At the PBEsol level, the (11-20) surface of Ti4GaSn (P-6m2) (4.6 Å film) shows a calculated bandgap of 0.00 eV.